Compound  Space group  Case  Theory  Result
ordered GaAs₀.₅Sb₀.₅  R3m  -  LDA  density of states within about 0.4 eV of the Fermi level 0.043 states/eV per atom
MoN  P63/mmc  -  PBEsol  density of states within about 0.4 eV of the Fermi level 0.427 states/eV per atom
TiZrS₂Se₂  P3̄m1  Oᵢ× defect, 24 atoms per supercell  r2SCAN  density of states within about 0.4 eV of the Fermi level 0.340 states/eV per atom
ordered W₀.₅Mo₀.₅Ru₃  P6̄m2  -  PBEsol  density of states within about 0.4 eV of the Fermi level 0.977 states/eV per atom
V2Mo8Ge3Si3  C2  neutral Mo vacancy (13-fold site), 32-atom cell  r2SCAN  density of states within about 0.4 eV of the Fermi level 0.614 states/eV per atom
ordered NbS₁.₅Te₀.₅  Pmn2₁  -  r2SCAN  density of states within about 0.4 eV of the Fermi level 0.620 states/eV per atom
PtCuNi  F-43m  neutral Ni vacancy, 24-atom cell  rSCAN  density of states within about 0.4 eV of the Fermi level 0.967 states/eV per atom; spin polarisation near the Fermi level -59.04 %; net spin moment of the cell 7.239 μB; largest spin moment on one atom 1.045 μB
WTaS₄  P6̄m2  -  PBE+D3(BJ)  density of states within about 0.4 eV of the Fermi level 0.330 states/eV per atom
TiWAl₆  Cmmm  -  r2SCAN  density of states within about 0.4 eV of the Fermi level 0.244 states/eV per atom
9R lithium  -  V_{Li}× defect (site 2 of 2), 48 atoms per supercell  PBE  density of states within about 0.4 eV of the Fermi level 0.456 states/eV per atom
rhodium dioxide (RhO₂)  P4₂/mnm  Cl_{O} defect, 1 of 16 replaced  PBEsol  density of states within about 0.4 eV of the Fermi level 0.633 states/eV per atom
RhPt₃  Pm3̄m  -  AM05  density of states within about 0.4 eV of the Fermi level 1.576 states/eV per atom
NbMoCN  R3m  O_{N} defect, O doping level: 25%  PBE  density of states within about 0.4 eV of the Fermi level 0.395 states/eV per atom
FeNiSi₄  R3̄m  Cr_{Fe} defect, 1 of 4 replaced  PBE  density of states within about 0.4 eV of the Fermi level 0.407 states/eV per atom
Fe2CoPt2Ni3  C2/m  Zn substituting for Fe (site 1 of 2), 12.5% Zn  r2SCAN+rVV10  density of states within about 0.4 eV of the Fermi level 0.564 states/eV per atom; spin polarisation near the Fermi level -49.31 %; net spin moment of the cell 41.06 μB; largest spin moment on one atom 3.297 μB
Sr2TiNbO6  P4/mmm  As substituting for O (next to 2 Ti), 16.7% As  PBEsol  density of states within about 0.4 eV of the Fermi level 0.083 states/eV per atom